When P substituting for C in V3SiC [Cmcm] (1 in 6) is calculated with AM05 (remark: doubtful: it includes the strain energy of another functional's geometry), the ΔE$_{sub}$ is 1.7 eV.
We ran r²SCAN on Te$_{\mathrm{Bi}}$ in rhombohedral Cs$_{2}$Rb$_{2}$HgBi$_{2}$ [R$\bar{3}$m] (substitution level 1/8) and found that its ΔE$_{sub}$ is -0.7 eV.
When S$_{\mathrm{As}}$ (site 6 of 6) in monoclinic GaAlBAs$_{3}$ [Pm] (substitution level 1/24) is calculated with LDA (remark: doubtful: it includes the strain energy of another functional's geometry), the ΔE$_{sub}$ is 0.3 eV.
When Pb$_{\mathrm{As}}$ in a sheet of SnAsTe$_{3}$ (substitution level 1/7) is calculated with r2SCAN+SOC (remark: doubtful: it includes the strain energy of another functional's geometry), the ΔE$_{sub}$ is -0.7 eV.
We ran HSE on O$_{\mathrm{N}}$ (site 4 of 4) in rhombohedral In$_{5}$GaN$_{6}$ [R3] (substitution level 1/12) (remark: doubtful: it includes the strain energy of another functional's geometry) and found that its ΔE$_{sub}$ is -2.0 eV.
When B substituting for Te in Zr5Te4 [I4/m] (1 in 12) is calculated with vdW-DF-C09 (remark: doubtful: it includes the strain energy of another functional's geometry), the ΔE$_{sub}$ is 2.9 eV.
We ran LDA on Zn$_{\mathrm{Ga}}$ (site 4 of 5) in triclinic InGa$_{5}$As$_{3}$Sb$_{3}$ [P1] (substitution level 1/20) (remark: doubtful) and found that its ΔE$_{sub}$ is 0.4 eV.
When N$_{\mathrm{O}}$ (next to 4 Mg and 2 Zn) in monoclinic ordered Mg$_{0.5}$Zn$_{0.5}$O [P2/m] (substitution level 1/16) is calculated with MACE-MPA-0+D3(BJ) (machine-learned potential), the ΔE$_{sub}$ is 4.4 eV.
We ran PET-OMat-S (machine-learned potential) on Ti$_{\mathrm{V}}$ in tetragonal VNi$_{2}$Si$_{3}$ [P$\bar{4}$m2] (substitution level 1/4) and found that its ΔE$_{sub}$ is -1.0 eV.
When In substituting for Cu in chalcopyrite CuAlSe2 [I-42d] (1 in 10) is calculated with HSE, the ΔE$_{sub}$ is 2.0 eV.
When Ga$_{\mathrm{Sn}}$ in monoclinic SnH$_{2}$F$_{2}$ [P2$_{1}$] (substitution level 1/6) is calculated with LDA (remark: doubtful: it includes the strain energy of another functional's geometry), the ΔE$_{sub}$ is 0.9 eV.
We ran r2SCAN+rVV10 on Ge$_{\mathrm{Al}}$ (site 5 of 5) in tetragonal Ag$_{3}$Al$_{5}$ [P4mm] (substitution level 1/20) and found that its ΔE$_{sub}$ is 0.7 eV.